Compound	System	Functional	Remark	Log10 of the rate constant of the reaction from the adsorbed state in s⁻¹ (250 °C)
amorphous HfO2 with 6.7 OH/nm²	reaction Ru(dmpd)2 → Ru(dmpd)* + dmpd* (Ru(dmpd)2 = bis(2,4-dimethylpentadienyl)ruthenium), A = 1.19 nm², P = 10 Pa	transition-state theory on rev-vdW-DF2//r2SCAN+rVV10	this method missed its lab check on sticking probabilities; a lower path may exist; crowded by its periodic images; one patch of a glass that a learned potential made; other bonds change too; the saddle may be that of another motion; with estimated vibrations	-16.9
amorphous SiO2 with 4.1 OH/nm²	reaction O-[C4H12NSi]* + Ru(dmpd)2 → O-Ru(dmpd)* + [C4H12NSi]dmpd (Ru(dmpd)2 = bis(2,4-dimethylpentadienyl)ruthenium) at a full inhibitor layer of bis(dimethylamino)dimethylsilane (bound by SiMe2(NMe2)2 + H* → SiC4H12N* + C2H7N; 2.1 per nm²), A = 1.45 nm², P = 10 Pa	transition-state theory on HSE06-D3(BJ)//r2SCAN+rVV10	not checked against measurements; a higher saddle may lie on the way; a spectator ligand has slipped on or left its metal; one patch of a glass that a learned potential made; the slab has a lower form; with estimated vibrations	-34.4
pristine Cu(111)	reaction [C4H9S]* + Zr(NMe2)4 → NMe2* + [C4H9S]Zr(NMe2)3 (Zr(NMe2)4 = tetrakis(dimethylamido)zirconium) at a full inhibitor layer of butanethiol (bound by BuSH → C4H9S* + ½ H2; 6.1 per nm²), less one molecule per cell,, A = 1.48 nm², P = 10 Pa	transition-state theory on rev-vdW-DF2//r2SCAN+rVV10	not checked against measurements; a higher saddle may lie on the way; a surface atom is drawn up, over an unknown barrier; an inhibitor lifts off the surface, over an unknown barrier; from a constrained structure, not a true saddle; the true top may be higher; with estimated vibrations	-14.1
amorphous Si3N4 with 4.3 NH2 and 4.3 NH per nm²	reaction N-H* + Hf(NO3)4 → N-Hf(NO3)3* + HNO3 at a full inhibitor layer of acetylacetone (enol) (bound by Hacac + NH2* → C5H7O2* + NH3; 3.4 per nm²), 1.16 nm² cell, gas at 10 Pa	transition-state theory on optB88-vdW//r2SCAN+rVV10	not checked against measurements; from a constrained structure, not a true saddle; its edge-sharing tetrahedra may be unusually reactive; one patch of a glass that a learned potential made; the slab has a lower form; with estimated vibrations	-37.5
bare W(110)	reaction Ru(tmm)(CO)3 → Ru(CO)3* + tmm* (Ru(tmm)(CO)3 = tricarbonyl(trimethylenemethane)ruthenium), 1.13 nm² cell, gas at 10 Pa	transition-state theory on optB88-vdW//r2SCAN+rVV10	r2SCAN+rVV10 missed its lab check on sticking probabilities; a higher saddle may lie on the way; the adsorbed molecule has a nearly broken bond; with estimated vibrations	5.0
amorphous Al2O3 with 7.2 OH/nm²	reaction Mo(CO)6 → Mo(CO)5* + CO at a full inhibitor layer of methanethiol (bound by MeSH + OH* → CH3S* + H2O; 4.5 per nm²), less one molecule per cell,, A = 1.11 nm², P = 10 Pa	transition-state theory on rev-vdW-DF2//r2SCAN+rVV10	not checked against measurements; from a constrained structure, not a true saddle; one patch of a glass that a learned potential made; the slab has a lower form; with estimated vibrations	-11.3
pristine Ru(0001)	reaction [C4H9S]* + Hf(NO3)4 → NO3* + [C4H9S]Hf(NO3)3 at a full inhibitor layer of butanethiol (bound by BuSH → C4H9S* + ½ H2; 5.7 per nm²), less one molecule per cell,, A = 1.57 nm², P = 10 Pa	transition-state theory on optB88-vdW//r2SCAN+rVV10	not checked against measurements; from a constrained structure, not a true saddle; the adsorbed precursor is ionized, so this holds only at about one per cell; the top may be a constrained point on the way into the layer; with estimated vibrations	2.2